First-principles data

According to G₀W₀@r²SCAN, BaHg2ZnS4 (I222) has a computed fundamental band gap from G₀W₀ of 2.35 eV.
At the r²SCAN+rVV10 level, the (100) surface of ottemannite Sn2S3 (Pnma) shows a surface energy of 0.33 J/m².
According to HSE, Cs3AlS3 (C2/m) has a computed smallest direct gap of 3.75 eV.
At the r²SCAN+rVV10 level, the (10-10) NiAs-type ScTe surface shows a surface energy of 0.81 J/m².
According to RPBE energies in a Boltzmann average over cells with 0 to 3 CO, a stack of Pt$_{3}$Sn on ruthenium on platinum (111) at 100 °C under a strain of −2% has a Θ_CO of 0.00 ML.
At the GGA-PBE level, La$_{2}$ScAg (Fm-3m) shows a computed bandgap of 0.00 eV.
According to r²SCAN, ZrIrZn (Pnma) has an atomic volume of 17.1 Å³ per atom.
According to r²SCAN+rVV10, MnClF (P3m1) has a theoretical density of 3.61 g/cc and a cohesive energy E$_{c}$ of 4.08 eV/atom.
According to r²SCAN+rVV10, Ba2CdB6O12 (R-3) has a theoretical density of 4.28 g/cc, an E$_{compound}$ − E$_{competing}$ phases of 9 meV per atom and a cohesive energy E$_{c}$ of 6.44 eV/atom.
At the r²SCAN level, TbAl$_{2}$C$_{2}$H (R-3m) shows a Wulff-averaged surface energy of 0.83 J/m², an area fraction of the dominant facet family in the Wulff shape of 54 %, an equilibrium morphology flatness of 2.32, an elongation of the Wulff shape of 1, a Wulff crystal sphericity of 0.76 and a 5 nm particle formation energy of -0.322 eV/atom.
According to r²SCAN+rVV10, PbSnF8 (Cmmm) has a theoretical density of 5.93 g/cc, an E$_{compound}$ − E$_{competing}$ phases of 14 meV per atom and a cohesive energy E$_{c}$ of 3.74 eV/atom.
According to r²SCAN, Li$_{3}$Mg$_{2}$BiTe$_{2}$ (I-4m2) has an enthalpy of formation of -0.86 eV/atom.
At the r²SCAN level, ZrCuSiP (P4/nmm) shows an enthalpy of formation of -0.79 eV/atom.
According to r²SCAN, Ca$_{3}$Pd$_{4}$Si$_{4}$ (I4/mmm) has a magnetic moment per atom of 0.00 μB/atom.
At the r²SCAN+rVV10 level, Ca$_{4}$Bi$_{2}$Te (Cc) shows a theoretical density of 5.38 g/cc, an E$_{compound}$ − E$_{competing}$ phases of -14 meV per atom and a cohesive energy E$_{c}$ of 3.67 eV/atom.
According to GGA-PBE, NaCl-type PaN has an atomic volume of 15.2 Å³ per atom.
According to r²SCAN+rVV10, Ca$_{3}$La$_{8}$N$_{9}$H$_{2}$ (C2/m) has an enthalpy of formation of -1.38 eV/atom.
According to r²SCAN (on a learned potential's structures, which DFT didn't relax again where its forces were small, with any size correction from that potential's own relaxations), Ra$_{2}$CaF$_{6}$ (P-3) (ion: Ca, by: vacancy, directions: 1) has an activation energy for calcium vacancy hopping of 0.56 eV.
At the HSE level, HoBiO3 (R3c) (remark: 4f levels left out) shows a computed smallest direct gap of 4.51 eV.
According to HSE, 3R-CuAlO$_{2}$ has a computed bandgap of 3.48 eV.
At the GGA-PBEsol level, BaPtGa (P2$_{1}$3) shows a theoretical density of 8.46 g/cc and a DOS at E$_{F}$ of 0.69 per eV per atom.
According to HSE, NaReN2 (R3m) has a computed smallest direct gap of 2.69 eV.
At the r²SCAN level, Pd$_{3}$B (Pnma) shows an enthalpy of formation of -0.27 eV/atom.
According to GGA-PBE, NaTa$_{3}$N$_{4}$ (P-3m1) has an atomic volume of 11.4 Å³ per atom.
According to r²SCAN, the (211) surface of Sc2NF3 (Pn-3m) (another cut) (remark: perhaps lowered by a distortion) has a surface energy of 0.91 J/m².
At the r²SCAN+rVV10 level, the (100) RbLaPt$_{4}$ surface (F-43m) shows a work function of 2.28 eV.
According to RPBE, the (001) surface of Ca2SmNi2 (C2/m) (remark: on (001), nearest to Ni) has a RPBE activation energy for N$_{2}$* dissociation of 0.35 eV and a RPBE energy of N$_{2}$ fragments coadsorbed on neighboring sites of -1.52 eV.
At the VASP (PBEsol with hybrid band edges) level, zinc-doped GaP with a dopant concentration of 10^19 cm⁻³, annealed at 475 °C after growth at 900 °C, an anion share of 0.33 and a hydrogen partial pressure of 10^−1 bar shows a log10 of the p-type carrier density in 1/cm³ of 18.93, a log₁₀ solid solubility (cm⁻³) of 19.48 and a dopant chemical potential relative to saturation of -0.115 eV.
According to our DFT code (r²SCAN), CuGaSe$_{2}$ with Cd impurities at 10^20.1 cm⁻³, obtained under growth conditions of T = 950 °C, anion share 0.95 and Cu share 1 has a dopant chemical potential relative to saturation of -0.216 eV.
According to HSE, CrWO6 (P21) has a computed bandgap of 3.01 eV.
According to our DFT code (r²SCAN), ZnTe with 45% CdTe, doped with 10^20.7 cm⁻³ Li, grown at 1000 °C with anion share 1 has a log10 of the p-type carrier density in 1/cm³ of 20.42, a common logarithm of the compensating charge per cubic centimetre of 19.47, a log₁₀ solid solubility (cm⁻³) of 21.00 and a dopant chemical potential relative to saturation of -0.0606 eV.
According to r²SCAN+rVV10, MgZnSeS (P3m1) has a computed bandgap of 2.58 eV.